Calculated properties

When rhombohedral Pb$_2$Ge$_2$SeTe$_3$ (R$\bar{3}$m, #166) is calculated with DFT-PBEsol, the bulk elastic modulus is 51 GPa.
When cubic Sr$_2$Sn (Fm$\bar{3}$m, #225) is calculated with PET-MAD-S 1.6 (machine-learned potential), the bulk elastic modulus is 23 GPa.
When monoclinic InAl$_2$GaN$_2$Sb$_2$ (Pm, #6) is calculated with DFT-HSE06, the bulk elastic modulus is 87 GPa.
We ran MACE-MPA-0 (machine-learned potential) on orthorhombic YNi$_4$Al (Cmmm, #65) and found that its bulk elastic modulus is 136 GPa.
When orthorhombic Pd$_5$In (Cmmm, #65) is calculated with DFT-PBEsol, the bulk elastic modulus is 184 GPa.
When orthorhombic LaCaNiCu (Amm2, #38) is calculated with PET-OMat-S (machine-learned potential), the bulk elastic modulus is 46 GPa.
We ran DFT-PBEsol on monoclinic Fe$_4$Ga$_4$SiGe (C2/m, #12) (remark: not the ground state) and found that its bulk elastic modulus is 121 GPa.
When monoclinic Li$_2$MgSnS$_4$ (P2/m, #10) is calculated with PET-OMat-S (machine-learned potential), the bulk elastic modulus is 49 GPa.
We ran DFT-PBEsol on tetragonal ordered Ge$_{0.1}$Si$_{0.9}$ (I$\bar{4}$, #82) and found that its bulk elastic modulus is 91 GPa.
We ran DFT-PBEsol on Ba3La4Se9 (R3) and found that its bulk elastic modulus is 44 GPa.
When trigonal YSc$_4$InN$_6$ (P3m1, #156) is calculated with PET-OMAD-S (machine-learned potential), the bulk elastic modulus is 191 GPa.
When Cd2GeSiAs4 (I-4) is calculated with DFT (LDA), the bulk elastic modulus is 68 GPa.
We ran DFT-PBEsol on rhombohedral La$_2$Sc$_3$In$_2$N$_7$ (R3m, #160) and found that its bulk elastic modulus is 169 GPa.
We ran DFT-PBEsol on orthorhombic Ag$_2$Si (Immm, #71) and found that its bulk elastic modulus is 116 GPa.
When rhombohedral IrNiSi$_4$ (R$\bar{3}$m, #166) is calculated with PET-OMat-S (machine-learned potential), the bulk elastic modulus is 157 GPa.
We ran MACE-MPA-0 (machine-learned potential) on Ba2LuPdO6 (Fm-3m) and found that its bulk elastic modulus is 120 GPa.
When orthorhombic CaMgSn (Pnma, #62) is calculated with PET-OMAD-S (machine-learned potential), the bulk elastic modulus is 40 GPa.
We ran N12 on Mg2HgSSe2 (P3m1) and found that its bulk elastic modulus is 50 GPa.
We ran MACE-MPA-0 (machine-learned potential) on rhombohedral Ca$_2$Co$_3$Pt (R$\bar{3}$m, #166) and found that its bulk elastic modulus is 93 GPa.
We ran DFT-PBEsol on tetragonal Cr$_2$Pt$_4$NiPd (I4/mmm, #139) and found that its bulk elastic modulus is 241 GPa.
When Cd2HgZnS4 (Cm) is calculated with Stillinger-Weber (force field), the bulk elastic modulus is 65 GPa.
When tetragonal BaBe$_2$As$_2$ (I4/mmm, #139) is calculated with DFT-PBEsol, the bulk elastic modulus is 64 GPa.
When cubic Sc$_4$CuRu$_3$ (Im$\bar{3}$m, #229) is calculated with PET-OMAD-S (machine-learned potential), the bulk elastic modulus is 128 GPa.
When orthorhombic ordered Ba$_{0.5}$Sr$_{0.25}$Ca$_{0.25}$ (Pmmm, #47) is calculated with PET-MAD-S 1.6 (machine-learned potential), the bulk elastic modulus is 12 GPa.
When triclinic CaB$_2$SiS$_6$ (P1, #1) is calculated with DFT-PBEsol, the bulk elastic modulus is 46 GPa.
When SrZrSi2O7 (Cmcm) is calculated with DFT-PBEsol, the bulk elastic modulus is 93 GPa.
When Hf2V3Cr (R-3m) is calculated with DFT-PBEsol, the bulk elastic modulus is 169 GPa.
When tetragonal ordered K$_2$Te$_{0.5}$Se$_{0.5}$ (P4/mmm, #123) is calculated with PET-OMAD-S (machine-learned potential), the bulk elastic modulus is 15 GPa.
We ran PET-MAD-S 1.6 (machine-learned potential) on monoclinic Ba6SeSTe4 (C2/m) and found that its bulk elastic modulus is 34 GPa.
When tetragonal W$_2$Al (I4/mmm, #139) is calculated with MACE-MPA-0 (machine-learned potential), the bulk elastic modulus is 246 GPa.
When B2PN (P-4m2) is calculated with DFT-HSE06, the bulk elastic modulus is 241 GPa.
We ran SevenNet-0 (machine-learned potential) on orthorhombic Ni$_2$CuIn (Pmmm, #47) and found that its bulk elastic modulus is 151 GPa.